Y3Ag3SnS8 (R-3m) / r²SCAN / r2SCAN band gap before spin-orbit correction 0.44 eV
ordered In0.5Al0.5PSe4 (P222) / r²SCAN / r2SCAN band gap before spin-orbit correction 2.02 eV
Ag3PS3 (P21/c) / r²SCAN / r2SCAN band gap before spin-orbit correction 1.66 eV
RaLa2Br8 (C2/m) / r²SCAN / r2SCAN band gap before spin-orbit correction 3.61 eV